First-principles data

compound & space group & functional & result \\
\hline
Sn2Zn2As3P & C2 & r2SCAN+rVV10 & rms atomic displacement of zinc per Cartesian direction at 0 K 0.048 Å; rms atomic displacement of tin per Cartesian direction at 0 K 0.038 Å; rms atomic displacement of arsenic per Cartesian direction at 0 K 0.042 Å; rms atomic displacement of phosphorus per Cartesian direction at 0 K 0.049 Å \\
wolframite-type manganese(II) molybdate & - & r2SCAN+U & rms atomic displacement of manganese per Cartesian direction at 0 K 0.044 Å; rms atomic displacement of molybdenum per Cartesian direction at 0 K 0.033 Å; rms atomic displacement of oxygen per Cartesian direction at 0 K 0.056 Å \\
V3FeO8 & Cm & r2SCAN+U & rms atomic displacement of iron per Cartesian direction at 0 K 0.039 Å; rms atomic displacement of vanadium per Cartesian direction at 0 K 0.037 Å; rms atomic displacement of oxygen per Cartesian direction at 0 K 0.057 Å \\
laffittite (HgAgAsS3) & - & DFT (r2SCAN) & rms atomic displacement of silver per Cartesian direction at 0 K 0.057 Å; rms atomic displacement of mercury per Cartesian direction at 0 K 0.047 Å; rms atomic displacement of arsenic per Cartesian direction at 0 K 0.046 Å; rms atomic displacement of sulfur per Cartesian direction at 0 K 0.056 Å \\
CdAg2SiSe2S2 & C2 & DFT (r2SCAN) & rms atomic displacement of silver per Cartesian direction at 0 K 0.059 Å; rms atomic displacement of cadmium per Cartesian direction at 0 K 0.049 Å; rms atomic displacement of silicon per Cartesian direction at 0 K 0.049 Å; rms atomic displacement of selenium per Cartesian direction at 0 K 0.047 Å; rms atomic displacement of sulfur per Cartesian direction at 0 K 0.055 Å \\
Cu2In2Te3S & C2 & r2SCAN+rVV10 & rms atomic displacement of copper per Cartesian direction at 0 K 0.053 Å; rms atomic displacement of indium per Cartesian direction at 0 K 0.043 Å; rms atomic displacement of tellurium per Cartesian direction at 0 K 0.040 Å; rms atomic displacement of sulfur per Cartesian direction at 0 K 0.052 Å \\
BaPtP2O8 & C2/m & DFT (r2SCAN) & rms atomic displacement of barium per Cartesian direction at 0 K 0.041 Å; rms atomic displacement of platinum per Cartesian direction at 0 K 0.026 Å; rms atomic displacement of phosphorus per Cartesian direction at 0 K 0.039 Å; rms atomic displacement of oxygen per Cartesian direction at 0 K 0.058 Å \\
silicon(IV) selenide (SiSe2) & I-42d & r2SCAN+rVV10 & rms atomic displacement of silicon per Cartesian direction at 0 K 0.049 Å; rms atomic displacement of selenium per Cartesian direction at 0 K 0.046 Å \\